monoclinic ZrTiSn2Te8 (P2/m, monoclinic), (100) in-plane biaxial strain of +0.8%
functional: PBE+D3(BJ)
volume: 30 Å³/atom